When [Cu(NO₃)(OH)]⁻ dissolved in water (linear, singlet, ligand bound by 1 O; ligand, in any protonation state: nitrate) is calculated with ωB97M-V/SMD//B3LYP-D4 with no outer waters, the q_IAO(Cu) is 0.69 e, the q_IAO(NO₃ ligand) is -0.87 e, the q_IAO(OH ligand) is -0.82 e and the highest IAO charge on any H atom is 0.370 e.
We ran ωB97M-V/SMD//B3LYP-D4 with no outer waters on the uncharged aqueous species [Cu(NCS)(H₂O)₃] (distorted tetrahedral, singlet, ligand bound by 1 N; ligand, in any protonation state: thiocyanate) and found that its q_IAO(Cu) is 0.73 e, its q_IAO(NCS ligand) is -0.88 e, its ⟨q_IAO⟩ of the H₂O ligands is 0.05 e and its highest IAO charge on any H atom is 0.426 e.
When [Cu(C₃H₄N₂)₂(H₂O)₄]²⁺ dissolved in water (octahedral, doublet, ligand bound by 2 ring N, protonated at ring N ×2; ligand, in any protonation state: pyrazole) is calculated with ωB97M-V/SMD//B3LYP-D4 with no outer waters, the q_IAO(Cu) is 1.41 e, the mean intrinsic atomic orbital charge per pyrazole ligand is 0.14 e, the ⟨q_IAO⟩ of the H₂O ligands is 0.08 e, the highest IAO charge on any H atom is 0.441 e and the spin population on Cu is 0.76.
We ran ωB97M-V/SMD//B3LYP-D4 with no outer waters on aqueous [Cu(C2H8N2)(H2O)]⁺ (distorted trigonal planar, singlet, ligand bound by 2 amine N; ligand, in any protonation state: ethylenediamine) and found that its q_IAO(Cu) is 0.72 e, its intrinsic atomic orbital charge on the ethylenediamine ligand is 0.19 e, its IAO charge on the water ligand is 0.09 e and its highest IAO charge on any H atom is 0.438 e.
We ran ωB97M-V/SMD//B3LYP-D4 with no outer waters on the uncharged aqueous species [Cu(H₃SiO₄)(OH)(H₂O)₃] (square pyramidal, doublet, ligand bound by 1 O, protonated at O ×3; ligand, in any protonation state: silicate) and found that its q_IAO(Cu) is 1.41 e, its q_IAO(H₃SiO₄ ligand) is -0.89 e, its ⟨q_IAO⟩ of the H₂O ligands is 0.05 e, its q_IAO(OH ligand) is -0.67 e, its highest IAO charge on any H atom is 0.436 e and its spin population on Cu is 0.73.
We ran ωB97M-V/SMD//B3LYP-D4 with no outer waters on the aqueous species Cu(NH₃)₃⁺ (trigonal planar, singlet) and found that its q_IAO(Cu) is 0.70 e, its IAO fragment charge averaged over the NH3 ligands is 0.10 e and its highest IAO charge on any H atom is 0.330 e.
We ran ωB97M-V/SMD//B3LYP-D4 with no outer waters on the uncharged aqueous species [Cu(NO₃)₂(H₂O)₄] (octahedral, doublet, ligand bound by 2 O; ligand, in any protonation state: nitrate) and found that its q_IAO(Cu) is 1.45 e, its mean intrinsic atomic orbital (IAO) charge per NO₃ ligand is -0.82 e, its ⟨q_IAO⟩ of the H₂O ligands is 0.05 e, its highest IAO charge on any H atom is 0.436 e and its spin population on Cu is 0.79.